With LAK on r²SCAN geometries, we obtain for an In atom (bonded to 5 O and 1 H; to 5 O without the defect; 2.13 Å from the defect) at interstitial H (charge -1; as H on metal; nearest metals In at 1.8 Å, In at 2.1 Å, Ga at 2.9 Å, In at 3.6 Å and In at 3.7 Å) in a-InGaZnO (In:Ga:Zn = 10:1:1) (remark: such values missed their lab check, which had only other elements; a learned potential made the glass; usually not the lowest form at this charge) a ¹¹⁵In NQCC (C_Q) of -220 MHz.